{"compound": "a-Si3N4 with 4.3 NH2/nm² and 4.3 NH/nm²", "system": "reaction N-H* + HfCp(OMe)3 → N-Hf(C5H5)(OMe)2* + MeOH (HfCp(OMe)3 = (cyclopentadienyl)trimethoxohafnium), 1.16 nm² cell", "method": "r2SCAN+rVV10", "remark": "one patch of a glass that a learned potential made; the slab has a lower form", "H–O separation at the saddle point for the bond that forms [Å]": 1.11, "Hf–N separation at the saddle point for the bond that forms [Å]": 2.26, "N–H separation at the saddle point for the bond that breaks [Å]": 1.42, "Hf–O separation at the saddle point for the bond that breaks [Å]": 2.33, "lower limit of the transition-state imaginary frequency [1/cm]": 253, "ZPE correction to E_TS (reference: separated reactants) [eV]": 0.01}
{"compound": "alpha-cristobalite SiO2 (101) surface, single silanol coverage 4.9 /nm²", "system": "reaction O-Mg(C5H5)* + H2O + H2O → O-Mg(OH)* + CpH + H2O (co-reactant's ligand exchange; following O-H* + MgCp2 → O-Mg(C5H5)* + CpH; the grafted Mg is bonded to one O and one OH of the surface), 1.63 nm² cell", "method": "r2SCAN+rVV10", "R(H-O) in the transition-state geometry, new bond [Å]": 1.00, "R(H-C) in the transition-state geometry, new bond [Å]": 1.41, "R(Mg-O) in the transition-state geometry, new bond [Å]": 1.93, "R(O-H) in the transition-state geometry, shorter of the two bonds broken [Å]": 1.25, "TS bond length of the longer of the two O–H bonds that are cleaved [Å]": 1.70, "TS bond length r(Mg–C), shortest of 5 bonds broken in the reaction [Å]": 2.40}
{"compound": "hydroxylated α-Al2O3(0001) with 15.3 bridging OH/nm²", "system": "reaction O-H* + Hf(OMe)4 → O-Hf(OMe)3* + MeOH (first ligand exchange), 1.37 nm² cell", "method": "r2SCAN+rVV10", "R(H-O) in the transition-state geometry, new bond [Å]": 1.37, "R(Hf-O) in the transition-state geometry, new bond [Å]": 2.32, "transition-state interatomic distance of the O–H bond broken in the reaction [Å]": 1.08, "transition-state interatomic distance of the Hf–O bond broken in the reaction [Å]": 2.16, "lower bound on the TS imaginary frequency [1/cm]": 79}
{"compound": "a-TiO2 with a surface OH coverage of 4.1 per nm²", "system": "reaction C5H13O3Si* + H2O → C5H14O3Si + OH* at a full inhibitor layer of trimethoxy(propyl)silane (bound by Si(nPr)(OMe)3 + H* → SiC5H13O2* + CH4O; 2.0 per nm²), 1.46 nm² cell", "method": "r2SCAN+rVV10", "remark": "one patch of a glass that a learned potential made; the reference surface relaxed to a lower form", "H–O separation at the saddle point for the bond that forms [Å]": 1.07, "O–Ti separation at the saddle point for the bond that forms [Å]": 2.00, "O–H separation at the saddle point for the bond that breaks [Å]": 1.45, "O-Ti interatomic distance at the TS geometry (shorter of two bonds broken in the reaction) [Å]": 2.17, "oxygen–titanium distance in the transition state for the longer of the two such bonds broken in the reaction [Å]": 2.29, "lower limit of the transition-state imaginary frequency [1/cm]": 248}
{"compound": "a-HfO2 with a surface OH coverage of 6.7 per nm²", "system": "reaction OH* + BuSH → SBu* + H2O (BuSH = butanethiol), 1.19 nm² cell", "method": "r2SCAN+rVV10", "remark": "one patch of a glass that a learned potential made", "H–O separation at the saddle point for the bond that forms [Å]": 1.18, "Hf–S separation at the saddle point for the bond that forms [Å]": 2.76, "S–H separation at the saddle point for the bond that breaks [Å]": 1.68, "lower limit of the transition-state imaginary frequency [1/cm]": 177}